Simulation summary

1. lithiowodginite (LiTa3O8), lithium hopping between interstitial positions, ion charge: 1, path: the easiest: r²SCAN on a learned potential's paths migration barrier 0.49 eV
2. indium(III) phosphide, fluorine hopping between interstitial positions, -1 charge state: HSE06 3D migration energy barrier E_m 1.05 eV
3. polar orthorhombic hafnium dioxide, iron hopping between interstitial positions, +3 charge state, unpaired electrons: 1: RPA+ on r²SCAN's orbitals (remark: If the spin changes on the way, to 5 unpaired electrons, the barrier in r2SCAN could be as low as 2.20 eV; If the spin changes on the way, to 5 unpaired electrons, the barrier in HSE06 could be as low as 2.04 eV; If the spin changes on the way, to 3 unpaired electrons, the barrier in r2SCAN in the smaller cell could be as low as 2.30 eV; this method missed its lab check) diffusion barrier along [0 0 1] 3.32 eV
4. Ba2 Bi3 in #71, v_Bi migration, path: the easiest: r²SCAN+rVV10 on a learned potential's paths migration barrier 0.37 eV
5. gallium(III) arsenide, diffusion of the Zr_Ga-v_Ga complex, -2 charge state: r2SCAN 3D migration energy barrier E_m 2.05 eV, highest saddle-point energy for solute jumps 0.35 eV
6. La2O3, C migration by the interstitial mechanism, hexagonal, charge -2: RPA+ on r²SCAN's orbitals (remark: this method missed its lab check) E_mig (within the (0 0 1) plane) 1.61 eV
7. GaP, In migration by the interstitial mechanism, zinc-blende, charge +1: RPA+ on HSE06's orbitals energy barrier for migration in three dimensions 1.10 eV
8. MgO, B migration by the interstitial mechanism, rock-salt, charge -1, unpaired electrons: 2: RPA+ on HSE06's orbitals (remark: this method missed its lab check) energy barrier for migration in three dimensions 2.98 eV
9. zinc(II) selenide, carbon hopping between interstitial positions, neutral, unpaired electrons: 2: CCSD(T) embedded in RPA+ (remark: If the spin changes on the way, to 0 unpaired electrons, the barrier in r2SCAN could be as low as 0.99 eV; If the spin changes on the way, to 0 unpaired electrons, the barrier in HSE06 could be as low as 0.88 eV; In r2SCAN, in the smaller cell, this record's own spin lies at only 0.86 eV at the highest saddle of the path with 0 unpaired electrons; The program warned of embedding_orbital_count_uncertain; this method missed its lab check) energy barrier for migration in three dimensions 1.35 eV
10. gallium(III) nitride, bromine hopping between interstitial positions, +1 charge state: RPA+ on r²SCAN's orbitals (remark: In r2SCAN a form with the displaced host atom further from the guest, or the host further rearranged, lies up to 0.2 eV below the lowest compact form; this method missed its lab check) E_mig (within the (0 0 1) plane) 1.03 eV
11. rutile titania, aluminum hopping between interstitial positions, +3 charge state: r2SCAN (remark: this method missed its lab check) diffusion barrier along [0 0 1] 0.34 eV
12. corundum aluminium oxide, hafnium hopping between interstitial positions, +2 charge state: HSE06 migration energy barrier along the [0 0 1] direction 2.86 eV